Calculated properties

Compound, Symmetry, System, Method, Workfunction [eV]
Nb5S8, P63/mmc, (0001) surface, DFT (r2SCAN), 3.78